- NdCu2Sn2 (space group P4/nmm): r²SCAN density 8.10 g/cm³, energy relative to competing phases -17 meV/atom, N(EF) 0.35 per eV per atom